Simulation summary

According to r2SCAN, orthorhombic CdPtCa (Pnma) (r2SCAN cell and atomic positions, with c > a > b) has a ballistic conductance per unit area across the (001) plane of 0.435 ×10¹⁵ S/m², a ballistic conductance per unit area across the (100) plane of 0.386 ×10¹⁵ S/m², a ballistic conductance per unit area across the (010) plane of 0.398 ×10¹⁵ S/m², a ballistic conductance per unit area across the (110) plane of 0.427 ×10¹⁵ S/m², a ballistic conductance per unit area across the (101) plane of 0.400 ×10¹⁵ S/m² and a ballistic conductance per unit area across the (011) plane of 0.429 ×10¹⁵ S/m². According to HSE06, cubic Al2Pd (Fm-3m) (remark: not checked against measurements) has a ballistic conductance per unit area across the (001) plane of 0.969 ×10¹⁵ S/m², a ballistic conductance per unit area across the (110) plane of 0.930 ×10¹⁵ S/m², a ballistic conductance per unit area across the (111) plane of 0.983 ×10¹⁵ S/m² and an average Sharvin conductance per unit area over all plane orientations of 0.961 ×10¹⁵ S/m². At the LAK level, orthorhombic AlMgSi (Pnma) (remark: not checked against measurements) shows a ballistic conductance per unit area across the (111) plane of 0.553 ×10¹⁵ S/m² and an average Sharvin conductance per unit area over all plane orientations of 0.492 ×10¹⁵ S/m². According to HSE06, tetragonal Sn2CuLi2 (I41/amd) (r2SCAN-relaxed structure) has a ballistic conductance per unit area across the (001) plane of 0.359 ×10¹⁵ S/m², a ballistic conductance per unit area across the (100) plane of 0.440 ×10¹⁵ S/m², a ballistic conductance per unit area across the (110) plane of 0.438 ×10¹⁵ S/m², a ballistic conductance per unit area across the (101) plane of 0.440 ×10¹⁵ S/m² and a ballistic conductance per unit area across the (111) plane of 0.438 ×10¹⁵ S/m². According to HSE06, ScRu2 (P63/mmc) (r2SCAN structure) has a ballistic conductance per unit area across the (0001) plane of 0.880 ×10¹⁵ S/m², a ballistic conductance per unit area across the (10-10) plane of 0.515 ×10¹⁵ S/m², a ballistic conductance per unit area across the (11-20) plane of 0.531 ×10¹⁵ S/m² and a ballistic conductance per unit area across the (10-11) plane of 0.646 ×10¹⁵ S/m². At the HSE06 level, hexagonal Mo5Ge3C (P63/mcm) (r2SCAN-relaxed structure) shows a ballistic conductance per unit area across the (0001) plane of 0.703 ×10¹⁵ S/m², a ballistic conductance per unit area across the (10-10) plane of 0.303 ×10¹⁵ S/m², a ballistic conductance per unit area across the (11-20) plane of 0.309 ×10¹⁵ S/m² and a ballistic conductance per unit area across the (10-11) plane of 0.567 ×10¹⁵ S/m². At the r2SCAN level, Sr2GeN2 (Cmce) (r2SCAN structure, axes a < b < c) (remark: its Fermi surface is small, so slight doping could change this greatly) shows a ballistic conductance per unit area across the (111) plane of 0.0306 ×10¹⁵ S/m². According to PBEsol, orthorhombic Sn2CuBa (Cmcm) (at the r2SCAN equilibrium geometry, lattice constants ordered c < a < b) has a ballistic conductance per unit area across the (111) plane of 0.421 ×10¹⁵ S/m². According to r2SCAN, ScRhSi (Pnma) (r2SCAN structure, axes b < a < c) has a ballistic conductance per unit area across the (001) plane of 0.255 ×10¹⁵ S/m², a ballistic conductance per unit area across the (100) plane of 0.227 ×10¹⁵ S/m², a ballistic conductance per unit area across the (010) plane of 0.352 ×10¹⁵ S/m², a ballistic conductance per unit area across the (110) plane of 0.326 ×10¹⁵ S/m², a ballistic conductance per unit area across the (101) plane of 0.267 ×10¹⁵ S/m² and a ballistic conductance per unit area across the (011) plane of 0.344 ×10¹⁵ S/m². According to r2SCAN, orthorhombic IrY3 (Pnma) (at the r2SCAN equilibrium geometry, lattice constants ordered c < a < b) has a ballistic conductance per unit area across the (001) plane of 0.247 ×10¹⁵ S/m², a ballistic conductance per unit area across the (100) plane of 0.227 ×10¹⁵ S/m², a ballistic conductance per unit area across the (010) plane of 0.227 ×10¹⁵ S/m², a ballistic conductance per unit area across the (110) plane of 0.224 ×10¹⁵ S/m², a ballistic conductance per unit area across the (101) plane of 0.234 ×10¹⁵ S/m² and a ballistic conductance per unit area across the (011) plane of 0.243 ×10¹⁵ S/m². According to PBEsol, Zr2Al (I4/mcm) (remark: not checked against measurements) has a ballistic conductance per unit area across the (001) plane of 0.698 ×10¹⁵ S/m², a ballistic conductance per unit area across the (100) plane of 0.538 ×10¹⁵ S/m², a ballistic conductance per unit area across the (110) plane of 0.542 ×10¹⁵ S/m², a ballistic conductance per unit area across the (101) plane of 0.685 ×10¹⁵ S/m², a ballistic conductance per unit area across the (111) plane of 0.657 ×10¹⁵ S/m² and an average Sharvin conductance per unit area over all plane orientations of 0.620 ×10¹⁵ S/m². At the HSE06 level, C15 Be2Cu (remark: not checked against measurements) shows a ballistic conductance per unit area across the (001) plane of 0.582 ×10¹⁵ S/m², a ballistic conductance per unit area across the (110) plane of 0.570 ×10¹⁵ S/m², a ballistic conductance per unit area across the (111) plane of 0.561 ×10¹⁵ S/m² and an average Sharvin conductance per unit area over all plane orientations of 0.573 ×10¹⁵ S/m². At the PBEsol level, AlB2-type magnesium diboride (remark: not checked against measurements) shows a ballistic conductance per unit area across the (0001) plane of 0.721 ×10¹⁵ S/m², a ballistic conductance per unit area across the (10-10) plane of 0.866 ×10¹⁵ S/m², a ballistic conductance per unit area across the (11-20) plane of 0.866 ×10¹⁵ S/m², a ballistic conductance per unit area across the (10-11) plane of 0.834 ×10¹⁵ S/m² and an average Sharvin conductance per unit area over all plane orientations of 0.838 ×10¹⁵ S/m². According to PBEsol, orthorhombic Ni2TaTeSe (Pnma) (r2SCAN cell and atomic positions, with c > a > b) (remark: without dispersion, so weakly bound layers or chains may lie too far apart) has a ballistic conductance per unit area across the (111) plane of 0.410 ×10¹⁵ S/m². According to TASK, niobium tin carbide MAX phase (P63/mmc) (remark: not checked against measurements) has a ballistic conductance per unit area across the (0001) plane of 0.467 ×10¹⁵ S/m², a ballistic conductance per unit area across the (10-10) plane of 0.720 ×10¹⁵ S/m², a ballistic conductance per unit area across the (11-20) plane of 0.707 ×10¹⁵ S/m², a ballistic conductance per unit area across the (10-11) plane of 0.713 ×10¹⁵ S/m² and an average Sharvin conductance per unit area over all plane orientations of 0.650 ×10¹⁵ S/m². At the r2SCAN level, anti-post-perovskite V3PN (remark: not checked against measurements) shows a ballistic conductance per unit area across the (001) plane of 0.703 ×10¹⁵ S/m², a ballistic conductance per unit area across the (100) plane of 0.717 ×10¹⁵ S/m², a ballistic conductance per unit area across the (010) plane of 0.512 ×10¹⁵ S/m², a ballistic conductance per unit area across the (110) plane of 0.694 ×10¹⁵ S/m², a ballistic conductance per unit area across the (101) plane of 0.724 ×10¹⁵ S/m² and a ballistic conductance per unit area across the (011) plane of 0.645 ×10¹⁵ S/m². At the HSE06 level, tetragonal Os2SrP2 (I4/mmm) (r2SCAN-relaxed structure) shows a ballistic conductance per unit area across the (001) plane of 0.285 ×10¹⁵ S/m², a ballistic conductance per unit area across the (100) plane of 0.339 ×10¹⁵ S/m², a ballistic conductance per unit area across the (110) plane of 0.327 ×10¹⁵ S/m², a ballistic conductance per unit area across the (101) plane of 0.345 ×10¹⁵ S/m² and a ballistic conductance per unit area across the (111) plane of 0.329 ×10¹⁵ S/m². According to r2SCAN + spin-orbit coupling, Heusler GaNbNi2 (r2SCAN-relaxed structure) (remark: the lattice has imaginary phonons at 295 K in one or more functionals) has a ballistic conductance per unit area across the (001) plane of 0.575 ×10¹⁵ S/m², a ballistic conductance per unit area across the (110) plane of 0.595 ×10¹⁵ S/m² and a ballistic conductance per unit area across the (111) plane of 0.619 ×10¹⁵ S/m². At the HSE06 level, LiCu2Ge (Fm-3m) (remark: not checked against measurements) shows a ballistic conductance per unit area across the (001) plane of 0.802 ×10¹⁵ S/m², a ballistic conductance per unit area across the (110) plane of 0.785 ×10¹⁵ S/m², a ballistic conductance per unit area across the (111) plane of 0.803 ×10¹⁵ S/m² and an average Sharvin conductance per unit area over all plane orientations of 0.796 ×10¹⁵ S/m². At the r2SCAN + spin-orbit coupling level, orthorhombic In4Pd2Y5 (Pbam) (at the r2SCAN equilibrium geometry, lattice constants ordered c < a < b) shows a ballistic conductance per unit area across the (111) plane of 0.392 ×10¹⁵ S/m². According to r2SCAN, orthorhombic Cu5Cs2Se4 (Cmcm) (geometry optimized at the r²SCAN level, axis convention a < c < b) has a ballistic conductance per unit area across the (111) plane of 0.256 ×10¹⁵ S/m². At the r2SCAN level, tetragonal NbSiAs (P4/nmm) (r2SCAN-relaxed structure) shows a ballistic conductance per unit area across the (001) plane of 0.136 ×10¹⁵ S/m², a ballistic conductance per unit area across the (100) plane of 0.163 ×10¹⁵ S/m², a ballistic conductance per unit area across the (110) plane of 0.163 ×10¹⁵ S/m², a ballistic conductance per unit area across the (101) plane of 0.163 ×10¹⁵ S/m² and a ballistic conductance per unit area across the (111) plane of 0.163 ×10¹⁵ S/m². According to RPBE, rock-salt tin monophosphide (Fm-3m) (remark: not checked against measurements) has a ballistic conductance per unit area across the (001) plane of 0.713 ×10¹⁵ S/m², a ballistic conductance per unit area across the (110) plane of 0.815 ×10¹⁵ S/m², a ballistic conductance per unit area across the (111) plane of 0.859 ×10¹⁵ S/m² and an average Sharvin conductance per unit area over all plane orientations of 0.801 ×10¹⁵ S/m². At the r2SCAN + spin-orbit coupling level, orthorhombic Ag2Sr (Imma) (relaxed using the r2SCAN functional, a the shortest axis and c the longest) shows a ballistic conductance per unit area across the (111) plane of 0.423 ×10¹⁵ S/m².